Simulation summary

compound & symmetry & system & theory & remark & CBM effective mass [m₀] & experimental value \\
\hline
InAlP2 & P-4m2 & on the lattice of GaAlP2 & vdW-DF-C09 & - & 0.30 & - \\
tetragonal AlBAs₂ & P-4m2, No. 115 & biaxial ε∥ = -1%, (001) plane & PBEsol+SOC & - & 0.42 & - \\
TiSiO4 & F-43m & - & PBEsol & - & 3.62 & - \\
delafossite copper(I) gallium oxide & - & uniaxially strained by +3.6% along [0001], zero transverse strain & MS2 & - & 0.43 & - \\
cubic strontium monoselenide & Fm-3m, No. 225 & lattice parameters set to CaSe values & PBEsol & - & 0.31 & - \\
tetragonal Ga₂AlAs₂Sb & I-4m2, No. 119 & - & rSCAN & - & 0.06 & - \\
β-HGaO₂ & - & - & PBE & - & 0.29 & - \\
ceria (ceric oxide) & Fm-3m, No. 225 & biaxial ε∥ = +2.25%, (001) plane & WC+SOC & doubtful & 4.38 & - \\
B3 zinc monoxide & - & -1.2% axial strain in the [110] direction & PBEsol & - & 0.12 & unstrained ZnO (wurtzite, P63mc): electron mass 0.27 m_e \\
rhombohedral NaTaN₂ & R-3m, No. 166 & biaxial ε∥ = -2.4%, (11-20) plane & GLLB-SC & doubtful & 0.65 & - \\
chalcopyrite zinc germanium diphosphide & I-42d, No. 122 & - & PBEsol & - & 0.40 & - \\
wurtzite cadmium(II) selenide & P6₃mc, No. 186 & under 1 GPa & GLLB-SC & - & 0.10 & CdSe (P63mc) at ambient pressure: electron mass 0.13 m_e (mean value) \\